Computed values

PBEsol+D3(BJ) run on RbAgBr2 (space group P4/nmm) finished: frequency of the lowest Γ-point optical mode (negative values denote imaginary frequencies) = 21.54 cm^-1
PBEsol run on tetragonal Fe6AlGaSi4 (space group I4/mmm) finished: volume per atom = 10.6 Å^3/atom
PBEsol run on MgLi2SnTe4 (space group I-4) (remark: doubtful) finished: CBM effective mass = 0.56 mₑ
HSE06+D3 run on monoclinic RhAlI6 (space group C2) finished: frequency of the lowest Γ-point optical mode (negative values denote imaginary frequencies) = 53.66 cm^-1
Tersoff (force field) run on orthorhombic SiGe (space group Imm2), (001) plane strained biaxially by -2.4% finished: frequency of the lowest Γ-point optical mode (negative values denote imaginary frequencies) = 186.6 cm^-1
SevenNet-0 (machine-learned potential) run on TiPdCuAu (space group I-4m2) finished: C44 = 37.58 GPa, Poisson's ratio (Hill) = 0.423, longitudinal sound speed in the polycrystalline material = 4.309 km/s, transverse sound velocity vt of the polycrystalline aggregate = 1.574 km/s, θD from the mean sound velocity = 214.5 K
r²SCAN run on tetragonal MgNbPd6 (space group P4/mmm) finished: electronic DOS in a window of about ±0.2 eV centered on the Fermi energy = 0.392 states/eV per atom
HSEsol run on orthorhombic Pd2B (space group Pnnm) (remark: without LO-TO splitting) finished: highest phonon wavenumber at q = 0 (without LO–TO splitting) = 592 cm^-1